First-principles data

[DFT-r2SCAN] intermetallic YPd4Zn8 in I4/mmm: R(450 nm) = 52 %, R(550 nm) = 63 %, R(633 nm) = 70 %, R(650 nm) = 71 %
[DFT-r2SCAN] strontium copper phosphide SrCuP2 in Cmcm: R(450 nm) = 33 %, R(550 nm) = 40 %, R(633 nm) = 51 %, R(650 nm) = 54 %